DFT results

| Formula | Symmetry | Method | Result |
|---|---|---|---|
| Ca3Ga2N4 | C2/c | hybrid DFT (HSE06) | theoretical bandgap 3.18 eV |
| Mg-In-Ga compound Mg<sub>9</sub>In<sub>2</sub>Ga | P4/mmm | DFT (r2SCAN) | In 5s PDOS per atom integrated over occupied states 1.7; centroid of the occupied In 5s PDOS (E<sub>F</sub> = 0) -5.60 eV; In 5p PDOS per atom integrated over occupied states 3.5; centroid of the occupied In 5p PDOS (E<sub>F</sub> = 0) -2.50 eV; Ga 4s PDOS per atom integrated over occupied states 1.7; centroid of the occupied Ga 4s PDOS (E<sub>F</sub> = 0) -6.08 eV |